Simulation summary

According to HSE06, B19 TiAu (space group Pmma, No. 51) (ε_biax = +1% in the (001) plane) (remark: without LO-TO splitting) has a highest Γ-point phonon frequency of 223 cm⁻¹.